## LaLu3S4F4 in Imm2, no. 44
r²SCAN+D4 results
remark: doubtful: it includes the strain energy of another functional's geometry
LaSF–LuSF mixing energy (P63/mmc endmembers as reference): 22.89 meV per atom

## La3LuS4F4 in Imm2
DFT (LDA) results
remark: doubtful: it includes the strain energy of another functional's geometry
LaSF–LuSF mixing energy (P63/mmc endmembers as reference): 20.93 meV per atom